DFT results

With MACE-MPA-0 (machine-learned potential), we obtain for the neutral Li vacancy in In1 Li1 O1 in P4/mmm (24-atom supercell, referenced to the pure elements) an E_form of 2.6 eV.
Calculations on the neutral O vacancy (next to 3 Al and 1 Zn) in Al4 Mg1 O8 Zn1 in F-43m (28-atom supercell, referenced to the pure elements) with GGA-PBEsol yield an E_form of 5.9 eV.
Calculations on a neutral interstitial B atom in C4 Nb3 Zr1 in R-3m (32-atom supercell, referenced to the pure elements) with revTPSS (remark: doubtful: it includes the strain energy of another functional's geometry) yield an E_form of 3.1 eV.
With GGA-PBE, we obtain for a neutral interstitial O atom in Al6 Mo1 Nb1 in P4/mmm (32-atom supercell, referenced to the pure elements) an E_form of -1.6 eV.
With PBE+D3(BJ), we obtain for the neutral Si vacancy (site 3 of 8) in C3 Ge1 Si8 in P3m1 (36-atom supercell, referenced to the pure elements) (remark: doubtful: it includes the strain energy of another functional's geometry) an E_form of -0.4 eV.
With r²SCAN, we obtain for a neutral S vacancy in Ba2Li2CS in P-6m2 (24-atom cell, from the pure elements) an E_form of 5.2 eV.
Calculations on the neutral Al vacancy (site 1 of 7) in Al4 W1 in P1 (30-site supercell, μ_W at the W-rich limit) with DFT-LDA (remark: doubtful: it includes the strain energy of another functional's geometry) yield an E_form of 3.0 eV.
Calculations on the neutral Hf vacancy in Hf1 Si6 Ta2 in C222 (36-atom supercell, referenced to the pure elements) with r²SCAN yield an E_form of 4.1 eV.